First-principles data

## cubic Os-Al compound OsAl in Pm-3m, Sc diffusing by the vacancy mechanism, Al-site substitutional–vacancy pair, vacancy also on the Al site
optB86b-vdW on r²SCAN geometries results
remark: not checked against measurements; an upper bound; activation energies built on it missed their lab check
migration barrier (in all three dimensions): 3.74 eV
top of the highest hop in which the guest moves (above the lowest guest-vacancy pair): 3.70 eV

## NiSi2 in Fm-3m, Co migration by the vacancy mechanism, on Ni's site, paired with a vacancy of Ni
DFT-r2SCAN results
remark: not checked against measurements; an upper bound; activation energies built on it missed their lab check
migration barrier (in all three dimensions): 4.05 eV
top of the highest hop in which the guest moves (above the lowest guest-vacancy pair): 3.97 eV

## tetragonal niobium nitride (Nb4N3) in I4/mmm, Zn diffusing by the vacancy mechanism, Nb-site substitutional–vacancy pair, vacancy also on the Nb site
DFT-r2SCAN results
remark: not checked against measurements; activation energies built on it missed their lab check
migration barrier (within the (001) plane): 3.71 eV
upper bound on the migration barrier (in all three dimensions): 4.33 eV
top of the highest hop in which the guest moves (above the lowest guest-vacancy pair): 1.30 eV

## diffusion of the pair of substitutional P and a vacancy on Si sites along the coincidence interface of tetragonal MoSi2(110) with Ti-terminated TiN(111), matched at 4:9 surface cells, rotated by 0.1°, TiN strained by 0.9% and 0.6%
DFT-r2SCAN results
remark: this method missed its lab check; an idealized interface
migration barrier (along [-111]): 2.11 eV
migration barrier (in the plane, perpendicular to [-111]): 2.11 eV
migration barrier in the easiest direction minus the bulk's: 1.26 eV
migration barrier in the easiest direction minus the bulk's, plus the segregation energy: -0.19 eV

## cubic Ni-Al compound NiAl in Pm-3m, Ca diffusing by the vacancy mechanism, Ca substituting for Ni together with an Ni vacancy as the initial state, whose lowest-energy solute-vacancy complex places Ca on an Al site
DFT-r2SCAN results
remark: not checked against measurements; an upper bound; activation energies built on it missed their lab check
migration barrier (in all three dimensions): 2.88 eV
top of the highest hop in which the guest moves (above the lowest guest-vacancy pair): 0.74 eV

## hexagonal tantalum boride (TaB2) in P6/mmm, Mn diffusing by the vacancy mechanism, Ta-site substitutional–vacancy pair, vacancy also on the Ta site
optB86b-vdW on r²SCAN geometries results
remark: not checked against measurements; an upper bound; activation energies built on it missed their lab check
migration barrier (within the (001) plane): 4.93 eV
upper bound on the migration barrier (in all three dimensions): 6.94 eV
top of the highest hop in which the guest moves (above the lowest guest-vacancy pair): 1.89 eV

## theta-Al2O3 in C2/m, vacancy-mediated Sc diffusion on the Al sublattice, path: the lowest for long-range travel along one line, charge -3
DFT-PBEsol results
remark: not checked against measurements
migration barrier: 2.26 eV

## cubic tungsten nitride (WN) in Pm-3m, interstitial Cr diffusion
RPBE on r²SCAN geometries results
remark: not checked against measurements
migration barrier (in all three dimensions): 5.71 eV
solution energy at the highest saddle (against bulk Cr): 5.37 eV

## MoC in P-6m2, Ta migration by the interstitial mechanism
DFT-r2SCAN results
remark: not checked against measurements; a lower path may be missing
migration barrier (within the (001) plane): 4.00 eV
upper bound on the migration barrier (in all three dimensions): 4.24 eV
solution energy at the highest saddle (against bulk Ta): 12.38 eV
migration barrier as a true interstitial, never resting on a host atom's site: 3.56 eV

## diffusion of the pair of substitutional Mg and a vacancy on Si sites along the (114)[1-10] symmetric tilt grain boundary in C11b MoSi2
DFT-r2SCAN results
remark: not checked against measurements
migration barrier (along [1-10]): 2.56 eV
migration barrier (along [22-1]): 4.86 eV
migration barrier in the easiest direction minus the bulk's: 1.70 eV

## tetragonal titanium aluminum nitride (TiAlN2) in I4_1/amd, Ir diffusing by the vacancy mechanism, ordered compound, not a random alloy, X_N–V_N pair (X = migrating atom)
DFT-r2SCAN results
remark: not checked against measurements; activation energies built on it missed their lab check
migration barrier (in all three dimensions): 3.82 eV
top of the highest hop in which the guest moves (above the lowest guest-vacancy pair): 1.25 eV

## cubic InP in F-43m, interstitial Hf diffusion, path: the lowest for long-range travel, charge +2
DFT-PBEsol results
migration barrier: 1.20 eV

## hexagonal tantalum aluminum carbide (Ta2AlC) in P6_3/mmc, Rh diffusing by the vacancy mechanism, Al-site substitutional–vacancy pair, vacancy also on the Al site
PBEsol on r²SCAN geometries results
remark: not checked against measurements; activation energies built on it missed their lab check
migration barrier (within the (001) plane): 0.78 eV
top of the highest hop in which the guest moves (above the lowest guest-vacancy pair): 0.78 eV

## diffusion of the interstitial F in bulk RuAl
DFT-r2SCAN results
remark: this method missed its lab check
migration barrier: 0.12 eV

## hexagonal titanium boride (TiB2) in P6/mmm, In diffusing by the vacancy mechanism, Ti-site substitutional–vacancy pair, vacancy also on the Ti site
DFT-r2SCAN results
remark: not checked against measurements; activation energies built on it missed their lab check
migration barrier (within the (001) plane): 5.69 eV
upper bound on the migration barrier (in all three dimensions): 8.79 eV
top of the highest hop in which the guest moves (above the lowest guest-vacancy pair): 1.22 eV

## cubic ruthenium silicide (RuSi) in Pm-3m, Ir diffusing by the vacancy mechanism, Ru-site substitutional–vacancy pair, vacancy also on the Ru site
DFT-r2SCAN results
remark: not checked against measurements; an upper bound; activation energies built on it missed their lab check
migration barrier (in all three dimensions): 4.16 eV
top of the highest hop in which the guest moves (above the lowest guest-vacancy pair): 3.93 eV

## hexagonal tantalum nitride (TaN) in P-62m, Ge diffusing by the vacancy mechanism, Ta-site substitutional–vacancy pair, vacancy also on the Ta site
PBEsol on r²SCAN geometries results
remark: not checked against measurements; a structure wasn't relaxed in its final electronic state; activation energies built on it missed their lab check
migration barrier (along [001]): 4.20 eV
upper bound on the migration barrier (within the (001) plane): 5.35 eV
upper bound on the migration barrier (in all three dimensions): 5.58 eV
top of the highest hop in which the guest moves (above the lowest guest-vacancy pair): 0.86 eV

## diffusion of the interstitial N along the coincidence interface of tetragonal WSi2(110) with Ta-terminated WC-type TaN(0001), lattices matched 4:9 by surface cells, in-plane rotation 0.2°, TaN lattice strained to fit by 3.1% and 2.3%
RPBE results
remark: the same calculation in r2SCAN missed its lab check; an idealized interface
migration barrier (along [-111]): 2.26 eV
migration barrier (in the plane, perpendicular to [-111]): 2.40 eV
migration barrier in the easiest direction minus the bulk's: 1.44 eV
migration barrier in the easiest direction minus the bulk's, plus the segregation energy: -2.51 eV

## Pd2Si in P-62m, Fe migration by the interstitial mechanism
DFT-r2SCAN results
remark: not checked against measurements; the whole cell distorts, so it may depend on the cell's size
migration barrier (in all three dimensions): 2.08 eV
solution energy at the highest saddle (against bulk Fe): 2.81 eV

## orthorhombic titanium silicide (TiSi) in Pnma, Au diffusing by the vacancy mechanism, on the Si site, paired with a V_Si, axes b < c < a
RPBE on r²SCAN geometries results
remark: not checked against measurements; activation energies built on it missed their lab check
migration barrier (along [100]): 2.87 eV
upper bound on the migration barrier (in all three dimensions): 3.03 eV
top of the highest hop in which the guest moves (above the lowest guest-vacancy pair): 2.40 eV

## wurtzite BeO in P63mc, N migration by the interstitial mechanism, path: the lowest for long-range travel, charge -3
DFT-HSE06 results
remark: not checked against measurements
migration barrier: 2.93 eV
migration volume (positive if pressure raises the barrier): 3.6 Å³
slope of the migration barrier with tensile biaxial strain in the (001) plane: -16 meV/%
slope of the migration barrier with tensile strain under uniaxial stress along [100] (minimum over orientations): -44 meV/%
slope of the migration barrier with tensile strain under uniaxial stress along [100] (maximum over orientations): 52 meV/%

## cubic titanium nitride (TiN) in Fm-3m, Ir diffusing by the vacancy mechanism, Ti-site substitutional–vacancy pair, vacancy also on the Ti site
RPBE on r²SCAN geometries results
remark: not checked against measurements; activation energies built on it missed their lab check
migration barrier (in all three dimensions): 3.44 eV
top of the highest hop in which the guest moves (above the lowest guest-vacancy pair): 1.57 eV

## diffusion of the Co self-interstitial along the coincidence interface of B20 CoSi(001) with Ta-terminated WC-type TaN(0001), lattices matched 8:21 by surface cells, in-plane rotation 0°, TaN lattice strained to fit by -0.5% and -1.5%
DFT-r2SCAN results
remark: this method missed its lab check; an idealized interface; the defect's lowest form includes an antisite, and might come apart; the host has moments that may be an artifact; not relaxed in its magnetic state; r2SCAN probably overstates its magnetism; may not be fully relaxed; the interface was relaxed in a higher electronic state
migration barrier (along [100]): 2.07 eV
migration barrier (along [010]): 2.07 eV
migration barrier in the easiest direction minus the bulk's: 0.67 eV
migration barrier in the easiest direction minus the bulk's, plus the segregation energy: -2.44 eV

## TaSi2 in P6222, Ir migration by the vacancy mechanism, on Ta's site, paired with a vacancy of Ta
PBEsol on r²SCAN geometries results
remark: not checked against measurements; an upper bound; a lower path may be missing; activation energies built on it missed their lab check
migration barrier (in all three dimensions): 5.85 eV
top of the highest hop in which the guest moves (above the lowest guest-vacancy pair): 4.32 eV

## hexagonal titanium aluminum carbide (Ti2AlC) in P6_3/mmc, interstitial Pt diffusion
optB86b-vdW on r²SCAN geometries results
remark: not checked against measurements
migration barrier (within the (001) plane): 0.41 eV
upper bound on the migration barrier (in all three dimensions): 8.87 eV
solution energy at the highest saddle (against bulk Pt): -0.32 eV

## diffusion of the pair of substitutional S and a vacancy on Sc sites along the Σ5 (310)[001] symmetric tilt grain boundary in L12 Al3Sc
RPBE results
remark: not checked against measurements; a lower path may exist
migration barrier (along [001]): 2.12 eV

## cubic cobalt silicide (CoSi2) in Fm-3m, La diffusing by the vacancy mechanism, Si-site substitutional–vacancy pair, vacancy also on the Si site
optB86b-vdW on r²SCAN geometries results
remark: not checked against measurements; a structure wasn't relaxed in its final electronic state; an upper bound; activation energies built on it missed their lab check
migration barrier (in all three dimensions): 3.50 eV

## trigonal tantalum carbide (Ta2C) in P-3m1, interstitial Na diffusion
optB86b-vdW on r²SCAN geometries results
remark: not checked against measurements
migration barrier (within the (001) plane): 1.84 eV
upper bound on the migration barrier (in all three dimensions): 4.08 eV
solution energy at the highest saddle (against bulk Na): 10.11 eV

## Ta4N5 in I4/m, Y migration by the interstitial mechanism
optB86b-vdW on r²SCAN geometries results
remark: not checked against measurements; a lower path may be missing
migration barrier (along [001]): 5.16 eV
upper bound on the migration barrier (in all three dimensions): 5.31 eV
solution energy at the highest saddle (against bulk Y): 4.87 eV

## tetragonal Ti2CN in I4_1/amd, Ge diffusing by the vacancy mechanism, ordered compound, not a random alloy, X_Ti–V_Ti pair (X = migrating atom)
DFT-r2SCAN results
remark: not checked against measurements; activation energies built on it missed their lab check
migration barrier (in all three dimensions): 3.93 eV
top of the highest hop in which the guest moves (above the lowest guest-vacancy pair): 1.74 eV

## diffusion of the pair of substitutional Mn and a vacancy on Ni sites in bulk MnP-type NiSi
RPBE results
remark: not checked against measurements
migration barrier: 2.23 eV

## RhAl in Pm-3m, Cd migration by the vacancy mechanism, on Al's site, paired with a vacancy of Al
optB86b-vdW on r²SCAN geometries results
remark: not checked against measurements; activation energies built on it missed their lab check
migration barrier (in all three dimensions): 2.05 eV
top of the highest hop in which the guest moves (above the lowest guest-vacancy pair): 2.05 eV